## TaN (Fm-3m), free-standing 0.78 nm thick (110) film, 5 atomic layers, 300 K, current along [001]
RPBE on rescaled r2SCAN geometries results
remark: not checked against measurements
Sharvin conductance per unit width: 7.92 G₀/nm
ballistic conductance per unit cross-sectional area: 0.783 ×10¹⁵ S/m²
ratio of ballistic conductance per cross-sectional area to that of the bulk: 0.539
CRTA conductivity divided by the bulk value at identical τ: 0.273
G↑/(G↑ + G↓) in the ballistic limit (↑ = majority spin): 50 %

## a-In–Ga–Zn–O with cation ratio In:Ga:Zn = 1:1:2, defect-free
HSE06 ΔSCF on r2SCAN geometries results
remark: such values missed their lab check; a learned potential made the glass
change in the mean binding-energy difference O 1s minus Ga 2p relative to crystalline β-Ga2O3, mean over 8 quenched samples: -0.27 eV
change in the average O 1s minus Ga 2p core-level binding-energy separation with respect to crystalline β-Ga2O3, lowest value among 8 quenched samples: -0.35 eV
ΔΔE_B(O 1s − Ga 2p), atom-averaged, relative to crystalline β-Ga2O3, highest of 8 quenched samples: -0.10 eV
1σ dispersion over 8 quenched configurations of the change in the site-averaged BE difference, O 1s minus Ga 2p: 0.08 eV
shift of the mean BE(O 1s) − BE(In 3d) versus crystalline In2O3, averaged over 8 quenched samples: 0.11 eV
sample-minus-crystalline In2O3 shift in the mean O 1s − In 3d binding-energy difference, min over 8 quenched samples: 0.06 eV

## hydroxylated α-cristobalite SiO2(101) (single silanols, 4.9 OH/nm²), band of the O-H stretch of OH bonded to Si (one mode per cell) at the reacting site before the step Hf-O-H* + TiCl4 → Hf-O-TiCl3* + HCl (earlier: HfCl4 binds at O-H and loses Cl as HCl, then H2O replaces the grafted group's Cl with OH, releasing HCl (three times)), 1.6 nm² cell
GGA-PBEsol results
remark: not checked against measurements
IR intensity per cell with the field normal to the surface: 6.8 km/mol

## a-In–Ga–Zn–O with cation ratio In:Ga:Zn = 1:4:1, Ga atom (bonded to 4 O; to 5 O without the defect; 2.88 Å from the defect) at interstitial H (charge -1; as a hydroxyl; nearest metals Zn at 2.4 Å, Ga at 2.5 Å, In at 2.6 Å, Zn at 2.7 Å and Zn at 2.7 Å)
LAK on r2SCAN geometries results
remark: such values missed their lab check; a learned potential made the glass; it may ionize in a larger cell; metals trap two of the electrons, and in HSE06 such forms are almost never as stable as charge +1
⁷¹Ga quadrupole coupling C_Q (eQV_zz/h): -29.6 MHz

## hydroxylated α-Al2O3(0001) surface with 15.3 bridging OH groups per nm², Si atom (in a molecule with no bond to the surface; bonded to N and 3 C) of intact adsorbed SiMe3(NMe2), coverage 0.73 per nm²
r2SCAN+rVV10 results
Si–N bond length: 1.76 angstrom
shortest Si–C bond length: 1.87 angstrom
distance from Si to its farthest bonded C neighbor: 1.88 angstrom
vertical position with respect to the top non-H surface atom prior to adsorption: 3.6 angstrom

## TiC (Fm-3m), Os migration by the vacancy mechanism, on C's site, paired with a vacancy of C
r²SCAN results
Bader charge of Os in the lowest-energy configuration: -1.12 e
local magnetic moment on Os in the most stable configuration: 0 Bohr magnetons
defect-induced volume change upon relaxation, lowest-energy state: 15.9 Å^3
d_min(Os-Ti) in the lowest-energy configuration: 2.16 angstrom
d_min(Os-C) in the lowest-energy configuration: 2.52 angstrom

## anatase TiO2 (I41/amd), vanadium (V, which isn't a vacancy) on Ti's site, charge 0, spin 1/2, about Cs symmetry, nucleus: O with 2 Ti at 1.91 to 1.96 Å and 1 V at 2.00 Å, 2.0 Å from the atom with the most spin
r2SCAN on HSE06 geometries results
¹⁷O CQ: -1.71 MHz
net unpaired spin inside the atomic Voronoi polyhedron: -0.003 electrons

## initially clean Al(111) surface with F at a coverage of 3.6 × 10¹⁴ cm⁻², recoil ejection of F from the surface, kick along the outward normal to the F atom, which has 1 F-Al bond to the surface and is outermost, 0.83 nm² cell at 0 K
r2SCAN molecular dynamics results
remark: this method missed its lab check on differences between elements' cohesive energies; the fragment may still share charge with the slab where its flight was stopped
energy threshold for recoil-induced ejection (E_thr): 7.71 eV
Eth(recoil)/E_removal(frozen atoms): 1.18

## O vacancy with 2 added H atoms near the amorphous Al2O3/amorphous In3GaZn2O8 interface, 0.4 Å into the amorphous Al2O3 from interface 1
r²SCAN results
remark: one site in one model; one charge is only metastable; the passivant doesn't stay bonded at the defect; its depth differs with its charge; the same calculation in HSE06 missed its lab check
thermodynamic transition level ε(+4/+2) relative to the valence band maximum of amorphous In3GaZn2O8: 1.73 eV
thermodynamic transition level ε(+3/+2) relative to the valence band maximum of amorphous In3GaZn2O8: -0.20 eV

## monoclinic HfO2 (P21/c), H interstitial defect paired with W substituting for Hf, charge 0, spin 1/2, about C1 symmetry, nucleus: Hf with 7 O at 2.06 to 2.25 Å, 3.5 Å from the atom with the most spin
HSE results
remark: hardly checked against measurements for such a metal; the isotropic part lacks core polarization
Hf-177 isotropic HFCC: 8.66 MHz
¹⁷⁷Hf anisotropic hyperfine parameter b (A∥ = a + 2b): -0.25 MHz

## a-In–Ga–Zn–O with cation ratio In:Ga:Zn = 10:1:1, O atom (bonded to 3 In and 1 Zn; 3.89 Å from the defect) at an O vacancy holding one H (charge +1; as H on metal; the missing O was bonded to 4 In; nearest metals In at 2.0 Å, In at 2.5 Å, In at 2.6 Å, In at 3.4 Å and In at 4.2 Å)
r²SCAN results
remark: not checked against measurements; a learned potential made the glass; without the cell's charged background, about 0.2 eV higher per unit of positive charge; with the core hole its sign may differ
O 1s XPS binding energy shift (initial-state approximation) referenced to the mean of all O sites in the defect-free film: 0.43 eV
defect-induced initial-state shift in the O 1s binding energy of the same atom: 0.01 eV

## Ti2CN (I41/amd), interstitial F, F takes a site of N and pushes that atom out, under 1 bar of F2, if no compound forms
r²SCAN results
remark: not checked against measurements; the lowest interstitial has a host atom off its site, which may take a high barrier to reach; in the undisturbed crystal it would dissolve less, bind to vacancies much more strongly and perhaps move faster
log10 of the fluorine solubility (atoms per host atom) at 100 °C: -18.8
log10 of the fluorine solubility (atoms per host atom) at 400 °C: -12.2
log10 of the fluorine solubility (atoms per host atom) at 800 °C: -9.0

## InGaZnO4 (P2/m), W on In's site next to a vacancy of In, Ga and Zn ordered in rows, charge -1, spin 1/2, on the In site with 6 O at a mean 2.19 Å and the In site with 6 O at a mean 2.19 Å, about C1 symmetry, nucleus: In with 6 O at 2.09 to 2.25 Å, 3.27 Å from the atom with the most spin
r2SCAN on HSE06 geometries results
remark: sensitive to the k-mesh
e²Qq/h of ¹¹⁵In: 163 MHz
net unpaired spin inside the atomic Voronoi polyhedron: 0.027 electrons

## tetragonal BaTiO3 (P4mm), Cd substituting for Ba
r²SCAN results
remark: the perfect host is probably unstable at 0 K
nearest-neighbor Cd-O distance (charge state +2): 2.29 angstrom
cadmium displacement from the lattice site in the +2 charge state: 0.48 angstrom
nearest-neighbor Cd-O distance (charge state 0): 2.35 angstrom
cadmium displacement from the lattice site in the 0 charge state: 0.55 angstrom

## a-In–Ga–Zn–O with cation ratio In:Ga:Zn = 1:3:6, O atom (bonded to 2 Ga and 2 Zn at 1.87 to 2.13 Å), defect-free, quenched sample 6
r2SCAN with semicore states results
remark: such values missed their lab check; a learned potential made the glass
¹⁷O quadrupolar coupling constant C_Q: 4.51 MHz

## amorphous Y2Si2O7, reaction Si-O + NH3 → Si-NH2 + H-O of one molecule with one Si-O bond, at one 1.64 Å bond picked as typical, with the attacked Si bonded to 4 O, and the leaving O to 1 Si and 2 Y at angles of 121° and 128° to the bond
transition-state theory on r2SCAN+rVV10 results
remark: not checked against measurements; a learned potential made the glass; other bonds change too; may be several orders of magnitude too high; the search is unsure in glasses with a metal; the highest of 4 saddles; the H passes by way of another atom; includes the molecule's move from another atom, where it may react more easily; rough, as the saddle's unstable mode wasn't resolved; a higher saddle may lie on the way; no tunnelling or back reaction
intrinsic rate constant at 25 °C with the molecule in place at the bond (log10 of the value in s⁻¹): -27.0

## surface reaction cyclo[C(CF3)CHC(CF3)OSiHO](ads) → cyclo[C(CF3)CHC(CF3)OSiO](ads) + H(ads) on Ir(111)
harmonic transition-state theory on RPBE//rev-vdW-DF2 results
remark: the saddle is mainly another motion than the bond's breaking
base-10 logarithm of the forward reaction rate constant in s⁻¹ at 200 °C: 8.2
base-10 logarithm of the forward reaction rate constant in s⁻¹ at 300 °C: 9.1
base-10 logarithm of the forward reaction rate constant in s⁻¹ at 400 °C: 9.7
lg(k_rev/s⁻¹) at 300 °C, site-normalised, unit coverages: 7.5

## cubic Y2O3, Ge substituting for Y paired with Al substituting for Y, charge -1, on the Y site with 6 O at 2.25 to 2.33 Å and the Y site with 6 O at 2.28 Å, atom: Al with 4 O at 1.80 to 1.89 Å, part of the defect
r2SCAN ΔSCF results
remark: such values missed their lab check, which had only other elements
Al 2p core-level shift with respect to Al_Y in the 0 charge state: -0.63 eV
initial-state contribution to the Al 2p core-level shift relative to substitutional Al on the Y site in charge state 0: -0.65 eV
Al 2p XPS shift due to final-state effects (referenced to aluminum substituting for yttrium in the 0 charge state): 0.02 eV

## cubic In2O3, Ir substituting for In, charge +1, spin 1/2, on the In site with 6 O at a mean 2.18 Å, about Ci symmetry, nucleus: In with 6 O at 2.13 to 2.26 Å, 3.35 Å from the atom with the most spin, mean of 2 alike
HSE results
remark: the isotropic part lacks core polarization
¹¹⁵In isotropic hyperfine constant: -19.6 MHz
axial hyperfine parameter b for indium-115 (with A∥ = a + 2b): 0.32 MHz

## GaN(10-10) whose top Ga and N atoms carry one NH2 and one H respectively, after adsorbing 8.1 HF per nm², reaction HF(g) → HF(surface, split or whole), 0.99 nm² cell
rev-vdW-DF2//r2SCAN+rVV10 results
remark: not checked against measurements
coverage-averaged reaction energy, 0 → this coverage: -1.25 eV
incremental reaction energy, averaged from 6.1 per nm² up to this coverage: -1.09 eV

## V_O near the Al2O3/InP(001) interface (In-terminated InP), 3.3 Å into the amorphous Al2O3 from interface 2, the lower cation-terminated (001) face of InP against Al2O3, at a site bonded to 3 Al
HSE results
remark: one site in one model; a metastable level; this method missed its lab check; includes rebonding
1D configuration coordinate offset ΔQ, charge states +1/0: 7.4 amu^½ Å

## cubic diamond (C), substitutional vanadium atom, charge 0, spin 1/2, about D2d symmetry, nucleus: C with 4 C at 1.51 to 1.56 Å, 2.56 Å from the atom with the most spin, mean of 4 alike
DD-PBE0 on HSE06 geometries results
isotropic ¹³C hyperfine coupling constant: 0.54 MHz
b(¹³C) (where A∥ = a + 2b): 0.98 MHz
net unpaired spin inside the atomic Voronoi polyhedron: 0.002 electrons

## ordered Mg0.75Cd0.25Te (P-43m), Ge substituting for Mg, an ordered alloy
DD-RSH-CAM results
nearest-neighbor Ge-Te distance (charge state +2): 2.61 angstrom
germanium displacement from the lattice site in the +2 charge state: 0.02 angstrom
nearest-neighbor Ge-Te distance (charge state 0): 2.89 angstrom
germanium displacement from the lattice site in the 0 charge state: 0.01 angstrom
nearest-neighbor Ge-Te distance (charge state -1): 2.87 angstrom
germanium displacement from the lattice site in the -1 charge state: 1.31 angstrom

## wz-Al0.75Sc0.25N alloyed with P at an anion fraction of 4.17%, stress-free, one quasi-random Al36Sc12P2N46 cell, uniform polarization reversal through the layered hexagonal structure
GGA-PBEsol results
remark: the same calculation in r2SCAN+rVV10 missed its lab check; real films switch at far lower fields
ideal coercive field from the steepest point of the switching energy profile, forward: 18.1 MV/cm
homogeneous-switching coercive field from the path's steepest slope, backward: 15.7 MV/cm

## AlH2(iPr-amd) adsorbed on Cu(111), iPr-amd: N,N'-diisopropylacetamidinate
rev-vdW-DF2 results
remark: this method missed its lab check on binding energies; some starts fell apart, so it may be short-lived
harmonic Gibbs free energy of adsorption at 10 Pa and 300 °C: -0.14 eV
harmonic Gibbs free energy of adsorption at 10 Pa and 400 °C: 0.13 eV

## the reaction Ni(dmap)2* → Ni(dmap)* + dmap* on Ni/Si-terminated NiSi(111) precovered with 10.4 O per nm², 1.54 nm² cell, dmap: 1-dimethylamino-2-propoxide
harmonic transition-state theory on r2SCAN+rVV10//rev-vdW-DF2 results
remark: the same calculation in rev-vdW-DF2 missed its lab check on clean surfaces' barriers; the surface itself rearranges; the layer rearranges into a lower form than its reference; an adsorbed state may be short-lived; the layer has a lower arrangement that the search missed; the barrier may be far too high, as the path may not begin at the reactant's lowest pose; counts from the reactant's rearranged layer; the top may be too high, as its layer is in a higher form than the reactant's; may include a further rebuilding of the surface; a lower path may have been missed
base-10 logarithm of the forward reaction rate constant in s⁻¹ at 200 °C: -6.0
base-10 logarithm of the forward reaction rate constant in s⁻¹ at 300 °C: -2.7
base-10 logarithm of the forward reaction rate constant in s⁻¹ at 400 °C: -0.4

## m-ZrO2, O interstitial paired with Si substituting for Zr, charge +1, spin 1/2, about C1 symmetry, nucleus: Zr with 7 O at 2.06 to 2.25 Å, 3.01 Å from the atom with the most spin
PBEsol on HSE06 geometries results
remark: the isotropic part is numerically unsure by about 3 MHz; the isotropic part lacks core polarization
isotropic hyperfine parameter a for zirconium-91: -6.46 MHz

## Al(CH3)2I adsorbed on Al/Cu-terminated η2-CuAl(001) (axes b < c < a)
RPBE//rev-vdW-DF2 results
remark: the same calculation in rev-vdW-DF2 missed its lab check on binding energies
harmonic Gibbs free energy of adsorption at 10 Pa and 200 °C: 0.65 eV
harmonic Gibbs free energy of adsorption at 10 Pa and 300 °C: 0.94 eV
harmonic Gibbs free energy of adsorption at 10 Pa and 400 °C: 1.22 eV

## interstitial O near the interface of nitrided SiO2 on Si(110), 0.4 Å into the amorphous SiO2 from interface 2, bonded to 2 Si at charge 0, Fermi level at the VBM of Si, against O2 molecules
r²SCAN results
remark: one site in one model; the defect moves or rebonds away from this site; not checked against measurements
ΔEf, charge state 0: -3.96 eV

## F-terminated Si(100)-(2×1) (one F per dimer atom), one impact of a neutral 25 eV F atom, incident along the normal, on a line that passes 1.31 Å from Si 2.5 Å below the top and 0.63 Å from Si 3.9 Å below the top, slab at 0 K
r2SCAN molecular dynamics results
remark: one trajectory, not a mean
minimum projectile–F separation during the impact: 2.10 angstrom
minimum projectile–Si separation during the impact: 1.12 angstrom
peak recoil kinetic energy of any single Si atom in the slab: 21.93 eV
peak recoil kinetic energy of any single F atom in the slab: 0.25 eV

## Ag at the Σ3 (111)[1-10] symmetric tilt grain boundary in bcc W, substituting for W, 2.87 solute atoms per nm²
LAK + Landauer transport results
remark: the same calculation in r2SCAN missed its lab check on pure metals' clean boundaries; the functionals differ widely on the added resistance; may not be converged
segregation-induced change in GB specific resistance: 0.22 fΩ m²
specific resistance: 1.89 fΩ m²
R̄: 58.2 %
G/A (Landauer): 0.3078 ×10¹⁵ S/m²

## the third transition state in the aqueous cleavage of the Hf-O bond of HfF3-OHf(OH)3 (a cluster model of HfO2) by H3PO4, 3 further explicit waters, etchant at 1 mol/L, a path on which the metal first binds the new group; at this point: Hf-O breaks
B3LYP-D4/C-PCM results
Hf–O distance to the leaving group: 3.228 angstrom
unsigned wavenumber of the imaginary mode: 85 1/cm